Simulation summary

## tetragonal SrLaAlTiO6 (P4mm, tetragonal)
HSE06 hybrid DFT results
computed direct band gap: 3.57 eV

## trigonal AlSiCN (P3m1, trigonal)
HSE06 hybrid DFT results
computed E_g: 2.0 eV

## triclinic FeSi6P4 (P1, triclinic)
r2SCAN meta-GGA results
enthalpy of formation: -0.1 eV/atom

## hexagonal RaGa4O7 (P6_3/m, hexagonal)
r2SCAN meta-GGA results
atomic volume: 13 Å3/atom

## rhombohedral CaBi2Se4 (R-3m, rhombohedral)
the study of doping limits (r²SCAN+rVV10, against HSE06's band edges) results
p-type doping limit relative to the valence band maximum: 0.57 eV

## K10NaLa9H2O18 (C2/m)
HSE06 hybrid DFT results
computed band gap in the presence of spin-orbit coupling: 3.98 eV

## Ag2BiCu4O8 (P2/m)
r2SCAN meta-GGA results
atomic volume: 13 Å3/atom

## tetragonal strontium nickel molybdate
r²SCAN+U results
elongation of the crystal's equilibrium form: 1.05
Wulff shape flatness: 1
⟨γ⟩_Wulff: 1.17 J/m2
formation energy at a particle size of 5 nm: -2.382 eV/atom

## orthorhombic Sr2InAlO5 (Ima2, orthorhombic)
r2SCAN meta-GGA results
volumetric mass density: 5.17 g/cm^3
decomposition energy (negative if stable): 12 meV/atom
cohesive energy: 5.47 eV/atom

## bct triiron boride (110)
RPBE results
remark: on (110), next to B and Fe
E_a(N2(g) dissociative adsorption, RPBE): 1.46 eV
DFT-RPBE transition state energy for dissociative chemisorption of N2: 1.46 eV
RPBE energy of N2 fragments coadsorbed on neighboring sites: -0.30 eV

## spinel CdAl2O4 (Fd-3m)
derived from a search for surface states (r²SCAN) results
semilocal E_g(surface)/E_g(bulk): 70 %

## orthorhombic Zn6As3Br2Cl (110) (I2_12_12_1, orthorhombic)
r2SCAN meta-GGA results
surface formation energy: 0.3 J/m2

## Tl3NbS4 (Pnma)
HSE06 hybrid DFT results
computed direct band gap: 3.00 eV
computed band gap in the presence of spin-orbit coupling: 2.77 eV
expt.: Tl3NbS4 (I-43m): band gap 2.58 eV

## rhombohedral Co3AlSi4 (R-3m, rhombohedral)
r2SCAN meta-GGA results
shear modulus G: 93 GPa
modulus of elasticity: 240 GPa

## monoclinic Li6ZnGeSi2Te2Se8 (P2_1, monoclinic)
r²SCAN+rVV10 results
atomic volume: 24 Å3/atom

## Li2Ir (P63/mmc), face: (0 0 1)
a learned potential, on slabs that it relaxed and DFT didn't results
average surface energy of the equilibrium crystal shape from slabs relaxed with a machine-learned potential rather than DFT: 1.13 J/m2
percentage area of the dominant form in the equilibrium habit, from slabs optimised with a machine-learned interatomic potential and not DFT: 24 %
flatness of the equilibrium crystal shape from slabs relaxed with a machine-learning potential rather than DFT: 1.33
elongation of the Wulff construction from slabs optimized with a machine learning interatomic potential but not with DFT: 1
sphericity Ψ of the Wulff construction from slabs optimized with a machine-learned interatomic potential and not with DFT: 0.95
Wulff area fraction of {001} from slabs relaxed with a machine-learned potential and not with DFT: 24 %

## trigonal Mg3MnNi5 (P-3m1, trigonal)
r2SCAN meta-GGA results
enthalpy of formation: -0.2 eV/atom

## WMoO6 (P21)
r²SCAN+rVV10 results
enthalpy of formation: -2.2 eV/atom

## tetragonal HgTlIn2P4 (I-42m, tetragonal)
r²SCAN+rVV10 results
atomic volume: 26 Å3/atom

## orthorhombic Sc2Ti19Al39 (Pmmm, orthorhombic)
r2SCAN meta-GGA results
atomic volume: 16 Å3/atom

## orthorhombic NbMoCo2Si2 (Pmn2_1, orthorhombic)
r2SCAN meta-GGA results
atomic volume: 13 Å3/atom

## Sr16Bi8Sc7RhO48 (P-1)
r²SCANh results
atomic volume: 14 Å3/atom

## rhombohedral ScAl (R-3m, rhombohedral)
r2SCAN meta-GGA results
remark: the magnetic order is undecided
largest atomic magnetic moment: 0.22 μB
saturation magnetization: 0.08 T
magnitude of the spin polarisation of the Fermi-level density of states: 16 %
lowest energy among non-FM spin configurations, referenced to FM: 1 meV per magnetic atom

## cubic SmPd2Pb (331) (Fm-3m, cubic)
r2SCAN meta-GGA results
surface formation energy: 1.1 J/m2